Calculated properties

crystal & system & functional & remark & result \\
\hline
reaction HBr + Ge(OH)$_{3}$(OGe(OH)$_{3}$) → GeBr(OH)$_{3}$ + Ge(OH)$_{4}$ in aqueous solution & 1 M undissociated species in pure water, implicit solvent only & PBE0-D3(BJ)/SMD//B3LYP-D4 & checked against only a few measurements & Δ$_{r}$G(25 °C) -44.1 kJ/mol \\
aqueous reaction H3PO4 + Si(OH)3(OSiF(OH)2) → SiF(OH)2(OP(O)(OH)2) + Si(OH)4 & 1 M undissociated species in pure water, implicit solvent only & ωB97M-V/C-PCM//B3LYP-D4 & checked against only a few measurements & Δ$_{r}$G(25 °C) 17.3 kJ/mol \\
aqueous-phase reaction of Si(OH)(CH$_{3}$)$_{2}$(OSiH$_{3}$) with H$_{3}$PO$_{4}$ to form Si(OH)(CH$_{3}$)$_{2}$(OP(O)(OH)$_{2}$) and SiH$_{3}$(OH) & 1 M undissociated species in pure water, implicit solvent only & DLPNO-CCSD(T)/CBS//B3LYP-D4 plus ωB97M-V/SMD solvation & checked against only a few measurements & Δ$_{r}$G(25 °C) 5.8 kJ/mol \\
the aqueous reaction H2O2 + Hf(OH)3(NH2) → NH3 + Hf(OH)3(OOH) & undissociated molecules at 1 mol/L in pure water, no explicit solvent & r2SCAN-D4/SMD//B3LYP-D4 & checked against only a few measurements & Δ$_{r}$G(25 °C) -82.5 kJ/mol \\
aqueous reaction H3PO4 + H8O13Si8 (SMILES O[Si]12O[SiH]3O[SiH]4O[SiH]5O[SiH](O3)O[SiH](O[SiH](O5)O[SiH](O4)O1)O2) → H11O17PSi8 (SMILES O=P(O)(O)O[Si]1(O)O[SiH]2O[SiH]3O[SiH](O)O[SiH]4O[SiH](O3)O[SiH](O2)O[SiH](O4)O1) & 1 M undissociated species in pure water, implicit solvent only & ωB97M-V/SMD//B3LYP-D4 & checked against only a few measurements & Δ$_{r}$G(25 °C) 27.2 kJ/mol; change in electronic energy on reaction -25.5 kJ/mol \\
the aqueous reaction HCl + Ti(OH)3(OTi(OH)3) → TiCl(OH)3 + Ti(OH)4 & undissociated molecules at 1 mol/L in pure water, no explicit solvent & r2SCAN-D4/SMD//B3LYP-D4 & checked against only a few measurements & Δ$_{r}$G(25 °C) -23.1 kJ/mol \\
reaction NH$_{2}$OH + Sn(OH)$_{3}$(OSn(OH)$_{3}$) → Sn(OH)$_{3}$(ONH$_{2}$) + Sn(OH)$_{4}$ in aqueous solution & 1 M undissociated species in pure water, implicit solvent only & DLPNO-CCSD(T)/CBS//B3LYP-D4 plus ωB97M-V/SMD solvation & checked against only a few measurements & Δ$_{r}$G(25 °C) 10.6 kJ/mol \\
aqueous reaction HF + [SiF3(OB(OH)3)]⁻ → SiF4 + [B(OH)4]⁻ & 1 M undissociated species in pure water, implicit solvent only & r2SCAN-D4/SMD//B3LYP-D4 & ωB97M-V favors borates' fluorination far too much, to judge by measurements; the continuum hydrates HF too weakly; continuum solvation is poor at so high a charge & Δ$_{r}$G(25 °C) 12.0 kJ/mol \\
aqueous reaction HF + H15FOSi10 (SMILES O[Si]1(F)[SiH]2[SiH2][SiH]3[SiH2][SiH]([SiH2]2)[SiH2][SiH]1[SiH2]3) → H16F2OSi10 (SMILES O[Si](F)(F)[SiH]1[SiH2][SiH]2[SiH2][SiH2][SiH2][SiH]([SiH2]2)[SiH2]1) & 1 M undissociated species in pure water, implicit solvent only & LC-ωPBE-D3(BJ)/SMD//B3LYP-D4 & checked against only a few measurements; the continuum hydrates HF too weakly & Δ$_{r}$G(25 °C) -94.8 kJ/mol \\
the aqueous reaction NH2OH + Si(OH)3(CH2SiH3) → SiH3(CH3) + Si(OH)3(ONH2) & undissociated molecules at 1 mol/L in pure water, no explicit solvent & ωB97M-V/C-PCM//B3LYP-D4 & checked against only a few measurements & Δ$_{r}$G(25 °C) -84.8 kJ/mol \\
process HF + SiF$_{2}$(SiH$_{3}$)$_{2}$ → SiF$_{3}$(SiH$_{3}$) + SiH$_{4}$ in the aqueous phase & 1 M undissociated species in pure water, implicit solvent only & ωB97M-V/C-PCM//B3LYP-D4 & checked against only a few measurements & Δ$_{r}$G(25 °C) -159.9 kJ/mol \\
process NH$_{2}$OH + SiH$_{2}$(GeH$_{3}$)$_{2}$ → SiH$_{2}$(GeH$_{3}$)(ONH$_{2}$) + GeH$_{4}$ in the aqueous phase & 1 M undissociated species in pure water, implicit solvent only & ωB97M-V/SMD//B3LYP-D4 & checked against only a few measurements & Δ$_{r}$G(25 °C) -50.9 kJ/mol; change in electronic energy on reaction -45.2 kJ/mol \\
aqueous-phase reaction of H$_{3}$PO$_{4}$ with SiF(OH)$_{2}$(OSiH$_{3}$) to form SiF(OH)$_{2}$(OP(O)(OH)$_{2}$) and SiH$_{3}$(OH) & 1 M undissociated species in pure water, implicit solvent only & ωB97M-V/SMD//B3LYP-D4 & checked against only a few measurements & Δ$_{r}$G(25 °C) 17.0 kJ/mol; change in electronic energy on reaction 13.4 kJ/mol \\
the aqueous reaction NH3 + Si(OH)3(OB(OH)2) → B(OH)2(NH2) + Si(OH)4 & undissociated molecules at 1 mol/L in pure water, no explicit solvent & LC-ωPBE-D3(BJ)/SMD//B3LYP-D4 & checked against only a few measurements & Δ$_{r}$G(25 °C) 14.0 kJ/mol \\
aqueous reaction HOOCCOOH + In(OH)2(OGa(OH)2(H2O))(H2O) → In(OH)2(OC(O)(C(O)(OH)))(H2O) + Ga(OH)3(H2O) & 1 M undissociated species in pure water, implicit solvent only & ωB97M-V/C-PCM//B3LYP-D4 & checked against only a few measurements & Δ$_{r}$G(25 °C) 2.2 kJ/mol \\
process HF + SiH$_{2}$(OH)(PH$_{2}$) → SiH$_{2}$F(OH) + PH$_{3}$ in the aqueous phase & 1 M undissociated species in pure water, implicit solvent only & ωB97M-V/SMD//B3LYP-D4 & checked against only a few measurements; the continuum hydrates HF too weakly & Δ$_{r}$G(25 °C) -122.3 kJ/mol; change in electronic energy on reaction -116.3 kJ/mol \\